formula & space group & theory & magnetic moment [μB/atom] \\
\hline
MgIn2GeN4 & I-42m & DFT (r2SCAN) & 0.00 \\